Task: estimate the hybrid DFT (HSE06) result for an O atom (bonded to 2 Si at 1.69 to 1.70 Å and 1 Hf at 2.33 Å; 0.6 Å into the amorphous SiO2 from the interface) in a stack of HfO2 (monoclinic, (001) orientation) on SiO2 (amorphous) (remark: one small model of the interface).
Answer: IAO-derived net atomic charge q(O) in the ground state -0.88 e